Calculated properties

monoclinic HfO2 in P21/c, La on Hf's site next to Sn on Hf's site | DFT-HSE06 | metastable E(2-/1-) - E_VBM: 5.09 eV | metastable E_CBM - E(2-/1-): 0.60 eV | metastable E(3-/2-) - E_VBM: 4.34 eV | metastable E_CBM - E(3-/2-): 1.35 eV